formula, method, remark, result
CuAlS2(101) on top of LaTaO4(100), r2SCAN+rVV10 with HSE06 band edges, -, valence band step from LaTaO4 to CuAlS2 1.47 eV; conduction band step from LaTaO4 to CuAlS2 -0.40 eV
ZnSnF6(01-12) on top of ScAlN2(010) [wurtzite (10-10)], r2SCAN+rVV10 with HSE06 band edges, -, valence band step from ScAlN2 to ZnSnF6 -5.49 eV; conduction band step from ScAlN2 to ZnSnF6 -3.38 eV
InGaAs2(100) [zincblende (110)]/CaTe(100), r2SCAN+rVV10, -, work of separation 0.36 J m-2; shortest interfacial contact distance 2.96 Å; interface dipole potential step ΔV 0.73 eV
MoSSe monolayer (Se side down) in contact with Td-MoTe2, r2SCAN+rVV10 with HSE06 band edges, "this method failed a lab check: a barrier's change between two contacts, against spectra", electron injection barrier 1.064 eV; hole injection barrier 0.883 eV